Compound & Symmetry & System & Method & Remark & Surface energy [J m-2] & experiment \\
\hline
intermetallic Sc$_3$IrRh$_2$Sn$_3$ & P-62m & (10-10) face, film thickness 19.2 Å & r²SCAN+SOC & doubtful: it includes the strain energy of another functional's geometry & 1.5 & - \\
BaTiO$_3$ (BTO) & C2/m & (001) face, film thickness 18.1 Å & DFT-r2SCAN & - & 0.7 & - \\
potassium ruthenium bromide (K$_2$RuBr$_6$) & C2/m & (110) face, film thickness 11.7 Å & BLYP & doubtful: it includes the strain energy of another functional's geometry & 0.0 & - \\
SrO3 & Aea2 & (100) surface, 11.7 Å film & optB88-vdW & doubtful: it includes the strain energy of another functional's geometry & 0.7 & - \\
tantalum cobalt nickel silicide (TaCoNiSi$_3$) & R3m & (11-20) face, film thickness 9.6 Å & MACE-MPA-0 (machine-learned potential) & - & 1.8 & - \\
calcium nickel antimonide (CaNi$_4$Sb$_2$) & P4$_2$/mnm & (100) face, film thickness 11.3 Å & PET-OMat-S (machine-learned potential) & - & 0.8 & - \\
Cu₂CeSi₂(100) surface & I4/mmm & film thickness 4.0 Å & DFT (LDA) & doubtful: it includes the strain energy of another functional's geometry & 1.9 & - \\
intermetallic RuIrCuAl & P4mm & (110) face, film thickness 4.0 Å & DFT (LDA) & doubtful: it includes the strain energy of another functional's geometry & 2.7 & - \\
intermetallic Ag$_2$Cu$_7$ & P-31m & (11-20) face, film thickness 9.1 Å & DFT-PBEsol & - & 1.5 & - \\
intermetallic Ti$_4$TaAl$_5$ & P2/m & (110) face, film thickness 10.3 Å & DFT-r2SCAN & - & 2.2 & - \\
In$_2$SbSe & P4/mmm & (110) face, film thickness 14.8 Å & DFT (LDA) & doubtful: it includes the strain energy of another functional's geometry & 0.4 & - \\
intermetallic Pt$_5$In & C2/m & (010) face, film thickness 8.5 Å & DFT-r2SCAN & - & 2.0 & - \\
YRuRhSn & F-43m & (110) surface, 4.6 Å film & DFT-r2SCAN & - & 1.3 & - \\
LiLuF4 & I41/a & (101) surface, 9.2 Å film & DFT-HSE06 & doubtful: the cell's symmetry or starting geometry may have kept it from a lower structure & 1.0 & - \\
FeCo2Ni2 & I4mm & (110) surface, 3.5 Å film & DFT-PBEsol & - & 2.8 & - \\
intermetallic Ni$_4$ZnAl$_3$ & P4/mmm & (110) face, film thickness 10.1 Å & HSE12 & doubtful: it includes the strain energy of another functional's geometry & 1.8 & - \\
platinum germanide (Pt$_5$Ge) & C2/m & (110) face, film thickness 13.4 Å & BEEF-vdW & doubtful: it includes the strain energy of another functional's geometry & 1.3 & - \\
Ag2H2F5 & Immm & (100) surface, 7.1 Å film & DFT-r2SCAN & - & 0.3 & - \\
intermetallic Y$_2$Hf$_2$Ir$_3$ & R-3m & (10-11) face, film thickness 3.9 Å & MACE-MPA-0 (machine-learned potential) & - & 1.4 & - \\
Mo3Zn2N & P4132 & (001) surface, 8.4 Å film & SevenNet-0+D3(BJ) (machine-learned potential) & - & 2.8 & - \\
Y$_4$AsTe$_3$ & I4/mmm & (100) face, film thickness 15.0 Å & N12 & doubtful: it includes the strain energy of another functional's geometry & 0.4 & - \\
intermetallic LaYAg$_2$ & P4/mmm & (110) face, film thickness 7.7 Å & SCAN+rVV10 & doubtful: it includes the strain energy of another functional's geometry & 1.1 & - \\
MgO & P63mc & (11-20) surface, 4.9 Å film & vdW-DF & doubtful: it includes the strain energy of another functional's geometry & 1.5 & MgO (Fm-3m): mean surface energy = 1 J/m² (298 K) \\
L12 PtCu$_3$ & - & (311) face, film thickness 6.6 Å & DFT-PBEsol & - & 2.1 & - \\
intermetallic ScAu$_5$ & C2/m & (010) face, film thickness 6.1 Å & PET-MAD-S 1.6 (machine-learned potential) & - & 1.3 & - \\
intermetallic Y$_3$ScAl$_4$ & P4/mmm & (110) face, film thickness 4.9 Å & PET-OMat-S (machine-learned potential) & - & 1.0 & - \\
intermetallic MgYAuAg & F-43m & (110) face, film thickness 7.3 Å & SevenNet-0 (machine-learned potential) & - & 0.8 & - \\
SrTiO$_3$ (STO) & R-3 & (11-20) face, film thickness 10.7 Å & DFT-r2SCAN & - & 0.7 & - \\
intermetallic HfCo$_2$Ga$_5$ & I4/mmm & (100) face, film thickness 5.9 Å & DFT-PBEsol & - & 1.8 & - \\
francium thallium chloride (FrTlCl$_3$) & Fm-3m & (110) face, film thickness 7.8 Å & DFT-HSE06 & - & 0.1 & - \\
cadmium zinc selenide (Cd$_5$ZnSe$_6$) & P31m & (10-10) face, film thickness 19.1 Å & DFT-PBEsol & - & 0.3 & - \\
intermetallic Ta$_4$Pt & I4/m & (100) face, film thickness 10.6 Å & EAM (force field) & - & 2.2 & - \\